Computed values

Task: estimate the a tunnelling model on r2SCAN (VASP, relaxed) result for the Ga impurity with 4 germanium and 1 silicon neighbors in a cavity of the amorphous Ti₀.₃₃(Si,Ge)0.67 overlayer contacting the Si₀.₅Ge₀.₅ substrate (site 1 of sample 1).
Answer: log10 of the contact resistivity in Ω cm² -9.16

Task: estimate the a tunnelling model on HSE06+SOC result for Sb_Si at the a-Ti₀.₆₂Si₀.₃₈/Si contact (plane 3, site 2, 4 Si neighbours, sample 2).
Answer: log10 of the contact resistivity in Ω cm² -9.32

Task: estimate the a tunnelling model on r2SCAN (VASP, relaxed) result for gallium incorporated interstitially in an amorphous Ti₀.₅₀Si₀.₅₀ film contacting Si (site 2 of sample 25, with 2 titanium and 5 silicon neighbors).
Answer: log10 of the contact resistivity in Ω cm² -8.71

Q: What does a tunnelling model on r2SCAN (VASP, relaxed) give for S for Si in plane 2 (site 1, with 1 Ti and 4 Si as neighbours) at a contact of amorphous Ti0.50Si0.50 on Si, sample 11?
A: The log10 of the contact resistivity in Ω cm² is -9.30.

Q: What does a tunnelling model on r2SCAN (VASP, relaxed) give for substitutional As on Si site 2 (3 Ge and 1 Si neighbors) in layer 4 of the a-Ti₀.₅₀(Si,Ge)0.50/Si₀.₅Ge₀.₅ interface (sample 2)?
A: The log10 of the contact resistivity in Ω cm² is -9.49.

Task: estimate the a tunnelling model on r2SCAN (VASP, unrelaxed, spin orbit: False) result for In_Si at the a-Ti₀.₅₀Si₀.₅₀/Si interface (wide sample 1, layer 1, site 1, nearest neighbors: 2 Ti, 3 Si).
Answer: log10 of the contact resistivity in Ω cm² -8.44

Q: What does a tunnelling model on r2SCAN (VASP, relaxed) give for B_Si at the a-Ti₀.₅₀Si₀.₅₀/Si contact (plane 3, site 2, 4 Si neighbours, sample 22)?
A: The log10 of the contact resistivity in Ω cm² is -9.41.

Q: What does a tunnelling model on HSE06 (our DFT code, unrelaxed) give for substitutional B on Si site 1 (1 Ge and 3 Si neighbors) in layer 5 of the a-Ti₀.₃₃(Si,Ge)0.67/Si₀.₅Ge₀.₅ interface (sample 4)?
A: The log10 of the contact resistivity in Ω cm² is -9.37.